At the optB88-vdW level, MoTaTe4 [P-6m2] shows a density of states N(E) averaged over approximately EF ± 0.2 eV of 0.490 states/eV per atom.

According to BLYP, tetragonal Ti2Nb2VN5 [I4mm] has a density of states N(E) averaged over approximately EF ± 0.2 eV of 0.575 states/eV per atom.

According to LDA, rhombohedral Ca2O [R-3m] (using the Ca2N cell parameters) has a density of states N(E) averaged over approximately EF ± 0.2 eV of 0.672 states/eV per atom and an average Fermi velocity of 2.700 10⁵ m/s.

According to optB88-vdW, MoN [P63/mmc] has a density of states N(E) averaged over approximately EF ± 0.2 eV of 0.383 states/eV per atom.

At the GFN1-xTB (tight binding) level, trigonal Si3CGe2 [P3m1] (+1.5% (0001) biaxial strain) shows a density of states N(E) averaged over approximately EF ± 0.2 eV of 0.050 states/eV per atom, an E(ε) − E(0) of 3.935 meV atom⁻¹ and a mean in-plane stress σ∥ (positive = tensile) of 2.362 GPa.

According to PW91, trigonal Cu2Co3 [P-3m1] (using the Cu2Al3 cell parameters) has a density of states N(E) averaged over approximately EF ± 0.2 eV of 1.497 states/eV per atom, a near-EF spin polarization of -77.40 % and a maximum local spin moment of 1.886 μB.

At the revTPSS level, trigonal PdCr2RuP4 [P-3m1] (+2.4% (0001) biaxial strain) shows a density of states N(E) averaged over approximately EF ± 0.2 eV of 0.548 states/eV per atom.

At the PBE level, hexagonal NbWTe4 [P-6m2] ([1-100] axis strained by +1%, remaining dimensions unchanged) shows a density of states N(E) averaged over approximately EF ± 0.2 eV of 0.535 states/eV per atom.

At the PBEsol level, GaSnTe2 [P4/mmm] shows a density of states N(E) averaged over approximately EF ± 0.2 eV of 0.513 states/eV per atom and an average Fermi velocity of 5.926 10⁵ m/s.

At the LDA+SOC level, simple cubic Sb (under an applied pressure of 1 GPa) (remark: doubtful) shows a density of states N(E) averaged over approximately EF ± 0.2 eV of 0.475 states/eV per atom.

At the PBEsol+SOC level, delta′-NbN [P63/mmc] (+3% biaxial strain in the (0001) plane) shows a density of states N(E) averaged over approximately EF ± 0.2 eV of 0.256 states/eV per atom and an average Fermi velocity of 4.563 10⁵ m/s.

According to LDA (VWN), orthorhombic HgS [Cmcm] has a density of states N(E) averaged over approximately EF ± 0.2 eV of 0.363 states/eV per atom and an average Fermi velocity of 6.705 10⁵ m/s.